We ran HSE06 on SnCSi [Imm2] and found that its mean density of states in a window of roughly ±0.2 eV centred on EF is 0.143 states/eV per atom.
When La₃AlS [Pm3̄m] (lattice fixed to that of La₃ScS) is calculated with M06-SX, the mean density of states in a window of roughly ±0.2 eV centred on EF is 0.393 states/eV per atom.
When MoSe₃ [P6₃22] is calculated with SG4, the mean density of states in a window of roughly ±0.2 eV centred on EF is 0.750 states/eV per atom.
We ran PBEsol on Nb₂AlMo [P4/mmm] and found that its mean density of states in a window of roughly ±0.2 eV centred on EF is 0.778 states/eV per atom, its average electron speed at the Fermi level is 3.335 10⁵ m/s, its Hill-averaged shear modulus GH is 68.26 GPa, its VRH Young's modulus is 182.1 GPa, its elastic constant C11 is 259.1 GPa and its elastic constant C12 is 146.1 GPa.
We ran WC on HfCrAg [P4/nmm] and found that its mean density of states in a window of roughly ±0.2 eV centred on EF is 0.673 states/eV per atom.
We ran SG4 on Ti₄TaRh₃ [P4/mmm] (lattice fixed to that of Ti₄TaCu₃) and found that its mean density of states in a window of roughly ±0.2 eV centred on EF is 1.076 states/eV per atom.
We ran PBEsol on Sr₂Ir₂GaGe [P4mm] and found that its mean density of states in a window of roughly ±0.2 eV centred on EF is 0.511 states/eV per atom, its Hill-averaged shear modulus GH is 37.92 GPa, its VRH Young's modulus is 91.46 GPa, its elastic constant C11 is 151.3 GPa, its elastic constant C12 is 42.34 GPa and its elastic constant C13 is 27.51 GPa.
We ran r2SCAN on ScSn [Cmcm] and found that its mean density of states in a window of roughly ±0.2 eV centred on EF is 0.548 states/eV per atom and its average electron speed at the Fermi level is 4.542 10⁵ m/s.
When PtRu3 [Pm-3m] (on the lattice of PtCu3) is calculated with LDA, the mean density of states in a window of roughly ±0.2 eV centred on EF is 0.850 states/eV per atom and the average electron speed at the Fermi level is 7.037 10⁵ m/s.
We ran HSE12 on CaZrPd₂ [P4/mmm] (remark: doubtful) and found that its mean density of states in a window of roughly ±0.2 eV centred on EF is 0.440 states/eV per atom and its average electron speed at the Fermi level is 5.786 10⁵ m/s.
When Ti₂AlRh [P4/mmm] is calculated with LDA, the mean density of states in a window of roughly ±0.2 eV centred on EF is 1.111 states/eV per atom and the average electron speed at the Fermi level is 3.237 10⁵ m/s.
We ran optB86b-vdW on NiPSe₃ [C2/m] (under biaxial strain of +3.6% in the (001) plane, other dimensions fixed) (remark: not the ground state) and found that its mean density of states in a window of roughly ±0.2 eV centred on EF is 0.532 states/eV per atom, its electron spin polarization in an energy window around EF is 12.05 % and its maximum atom-resolved spin moment is 1.046 μB.
We ran AM05 on Ca₂IrPt₃ [R3̄m] and found that its mean density of states in a window of roughly ±0.2 eV centred on EF is 0.415 states/eV per atom.
When GaSe [P6₃/mmc] is calculated with LDA, the mean density of states in a window of roughly ±0.2 eV centred on EF is 0.387 states/eV per atom, the average electron speed at the Fermi level is 6.806 10⁵ m/s and the total-energy difference E − E_R3̄m is 221.7 meV per atom.
When HfZrO [P3m1] is calculated with LDA, the mean density of states in a window of roughly ±0.2 eV centred on EF is 0.294 states/eV per atom and the average electron speed at the Fermi level is 5.189 10⁵ m/s.
When WNbSiGe [Pmm2] is calculated with HSE06, the mean density of states in a window of roughly ±0.2 eV centred on EF is 0.462 states/eV per atom.
When ZrAuBr₆ [P1̄] is calculated with MS-B86bl, the mean density of states in a window of roughly ±0.2 eV centred on EF is 0.559 states/eV per atom.
We ran TM on SnCuP [P6̄2m] and found that its mean density of states in a window of roughly ±0.2 eV centred on EF is 0.210 states/eV per atom.
When Ca₂Pd₃In [R3̄m] is calculated with rVV10, the mean density of states in a window of roughly ±0.2 eV centred on EF is 0.454 states/eV per atom.
When Y3AlN [Pm-3m] (-0.8% biaxial strain in the (111) plane) is calculated with r2SCAN, the mean density of states in a window of roughly ±0.2 eV centred on EF is 0.392 states/eV per atom, the unscreened plasma energy averaged over polarisation directions is 3.247 eV, the ħω_p,ab is 3.253 eV, the Drude plasma energy ħω_p along the c axis is 3.236 eV, the ρ0λ averaged over transport directions is 22.11 10⁻¹⁶ Ω m² and the ρ0λ within the basal plane is 22.06 10⁻¹⁶ Ω m².
We ran TASK on RbLiCdF₆ [P312] (remark: doubtful: a missing or small moment may come from starting with too little spin, or none) and found that its mean density of states in a window of roughly ±0.2 eV centred on EF is 1.142 states/eV per atom.
We ran OFR2 on AlBiS₂ [P2/c] and found that its mean density of states in a window of roughly ±0.2 eV centred on EF is 0.114 states/eV per atom.
When Mo₄W₅ [P3̄m1] is calculated with optB88-vdW, the mean density of states in a window of roughly ±0.2 eV centred on EF is 0.538 states/eV per atom.
When Ge₅Sn [Imm2] is calculated with PBEsol, the mean density of states in a window of roughly ±0.2 eV centred on EF is 0.037 states/eV per atom.
When BaCuSi [P6₃/mmc] is calculated with BLYP, the mean density of states in a window of roughly ±0.2 eV centred on EF is 0.753 states/eV per atom.
When Nb2PdNiZn2In2 [P-4m2] is calculated with r2SCAN, the mean density of states in a window of roughly ±0.2 eV centred on EF is 0.778 states/eV per atom.
When LaPdAl₄Ge₂ [R3̄m] is calculated with PBEsol, the mean density of states in a window of roughly ±0.2 eV centred on EF is 0.248 states/eV per atom, the Hill-averaged shear modulus GH is 44.77 GPa, the VRH Young's modulus is 114.9 GPa, the elastic constant C11 is 154.6 GPa, the elastic constant C12 is 60.89 GPa and the elastic constant C13 is 52.41 GPa.
We ran optB86b-vdW on Pt2Pd2Hg [Immm] and found that its mean density of states in a window of roughly ±0.2 eV centred on EF is 1.210 states/eV per atom.
We ran r2SCAN on TaZnGaMg [I4̄m2] (lattice fixed to that of TaZnGaAl) and found that its mean density of states in a window of roughly ±0.2 eV centred on EF is 0.670 states/eV per atom, its average electron speed at the Fermi level is 3.894 10⁵ m/s, its unscreened plasma energy averaged over polarisation directions is 4.595 eV, its ħω_p,ab is 4.255 eV, its Drude plasma energy ħω_p along the c axis is 5.209 eV and its ρ0λ averaged over transport directions is 11.10 10⁻¹⁶ Ω m².
When LaGaSi [P6̄m2] is calculated with r2SCAN, the mean density of states in a window of roughly ±0.2 eV centred on EF is 0.294 states/eV per atom, the Drude plasma energy ħω_p along the c axis is 2.561 eV, the ρ0λ averaged over transport directions is 33.01 10⁻¹⁶ Ω m², the ρ0λ within the basal plane is 29.47 10⁻¹⁶ Ω m² and the ρ × λ parallel to the c axis is 43.43 10⁻¹⁶ Ω m².
When BaMgRh₂N₂ [P4/mmm] (lattice fixed to that of CaMgRh₂N₂) is calculated with r2SCAN, the mean density of states in a window of roughly ±0.2 eV centred on EF is 0.624 states/eV per atom.
We ran N12 on Ni₆AlAs [P4/mmm] and found that its mean density of states in a window of roughly ±0.2 eV centred on EF is 0.676 states/eV per atom.